a single Ta adatom on Cu(111) | r²SCAN+rVV10 | shortest distance to an Cu atom at the most stable adsorption site 2.37 Å | vertical distance above the outermost atom of the clean surface, at the minimum-energy site 1.80 Å | Bader charge at the most stable site 0.67 e | magnitude of the Hirshfeld atomic spin population N↑ − N↓ of the adatom at the minimum-energy site 1.78 μB